Computed values

With rev-vdW-DF2, we obtain for the reaction Ir(C2H4)2(acac)* → Ir(CH3C(O)CC(CH3)O)(C2H4)2* + H* on Ir(111) precovered with 7.4 Si per nm² (1.61 nm² cell, acac: acetylacetonate) (remark: this method missed its lab check on clean surfaces' barriers; the clean surface's value is doubtful) a TS energy shift, covered minus clean surface, gas-referenced of 0.07 eV.
Calculations on the gas-phase silylation WO2Cl2 + SiH2Cl2 → WO2(SiHCl2)Cl + HCl with ωB97M-V//ωB97X-D3(BJ) (remark: not checked against measurements) yield an activation enthalpy at 298 K relative to the separated reactants on the singlet surface of 177.1 kJ mol⁻¹.
Calculations on the gas-phase ligand exchange WO(C2H5)F3 + Zn(C2H5)2 → WO(C2H5)2F2 + Zn(C2H5)F with transition-state theory with Eckart tunneling on ωB97M-V//ωB97X-D3(BJ) (remark: not checked against measurements; overstated, as the saddle lies below the reactants) yield a log10 P_rxn (per collision, T = 100 °C, high-pressure limit) of -6.5, a log10 P_rxn (per collision, T = 200 °C, high-pressure limit) of -6.6, a log10 P_rxn (per collision, T = 300 °C, high-pressure limit) of -6.6 and a log10 P_rxn (per collision, T = 400 °C, high-pressure limit) of -6.7.
With HSE06, we obtain for an Al atom (bonded to 4 O at 1.74 to 1.83 Å; 2.7 Å from the defect's centre; 2.7 Å into the amorphous Al2O3 from the interface) at an O vacancy with added 2 H (charge +4; 0.4 Å into the amorphous Al2O3 from the interface) in a stack of amorphous InGa3Zn2O8 capped with amorphous Al2O3 (remark: one small model of the interface; includes a wider rearrangement of the stack; an unsure alignment; the passivant doesn't stay bonded at the defect) a ground-state intrinsic atomic orbital charge q_IAO of Al of 1.37 e.
Calculations on SiH on Pt(111) with rev-vdW-DF2 yield a q_ads (Bader) of 1.43 e, a work-function difference between the surface with and without the adsorbate, one adsorbate per 1.29 nm² of -0.32 eV and a maximum harmonic vibrational wavenumber of the adsorbate of 2134 cm⁻¹.
With HSE06 + one-dimensional multiphonon theory, we obtain for Tc incorporated on the Si sublattice (TcSi) in α-quartz silica (net spin moment: 4 μB for charge -1, 3 μB for charge -2) (remark: the repulsion is overstated; depends on where the coupling is taken; such values missed their lab check badly, and real capture can be far faster) a direct non-radiative multiphonon capture cross-section for electrons at 300 K, defect initially in charge state -1 of 1.4e-19 cm², a direct non-radiative multiphonon capture cross-section for electrons at 150 K, defect initially in charge state -1 of 5.2e-21 cm², a direct non-radiative multiphonon capture cross-section for electrons at 450 K, defect initially in charge state -1 of 6.2e-19 cm², a nonradiative electron capture coefficient at 300 K, direct multiphonon emission, for a center initially in charge state -1 of 2.3e-12 cm³/s and an E_σ for electron capture near 300 K, initial charge state q = -1 of 0.11 eV.
Calculations on the reactant complex of the gas-phase ligand exchange HfH2I2 + BH3 → HfH3I + BH2I (singlet) with PW6B95-D3(BJ)//ωB97X-D3(BJ) (remark: not checked against measurements) yield a H − H(separated reactants) at 298 K of -245.4 kJ mol⁻¹.
With PBEsol + Kubo-Greenwood, we obtain for randomly distributed Si vacancies in cubic trivanadium silicide (Pm-3n) (6.2 per 100 lattice sites, i.e. 25% of the Si sublattice, ferromagnetic initialization, static lattice, directionally averaged, two-current model) (remark: spin mixing could raise it; may be somewhat high, as the method gives the perfect crystal a resistivity too; many defects may have changed form on relaxing) a ρ_0 of 98.3 uOhm cm and a residual electrical resistivity normalized by defect concentration of 16 μΩ cm per % of sites.